compound & symmetry & theory & result \\
\hline
La$_{7}$Br$_{12}$Cl & R-3, rhombohedral & r2SCAN+rVV10 & electron density-of-states effective mass 4.7 m₀; conduction band effective density of states N$_{c}$ at 300 K 2.6e+20 per cm³; energy distance from the lowest conduction band to the next 0.00 eV; m$_{h}$ 0.40 m₀; valence band DOS mass 3.7 m₀; effective density of states in the valence band at 300 K 1.8e+20 per cm³ \\
ScInVCl$_{6}$ & P-31c, trigonal & r2SCAN+U+rVV10 & electron density-of-states effective mass 7.9 m₀; conduction band effective density of states N$_{c}$ at 300 K 5.6e+20 per cm³; E(next same-spin CB) − E(lowest CB) 0.01 eV; m$_{h}$ 16 m₀; valence band DOS mass 16 m₀; effective density of states in the valence band at 300 K 1.6e+21 per cm³ \\